DFT results

Sc₃InGa₂N₆ in P2/m by GGA-PBE (remark: doubtful: it includes the strain energy of another functional's geometry) => energy of mixing from ScInN2 and ScGaN2 in the P2/m structure 23.79 meV/atom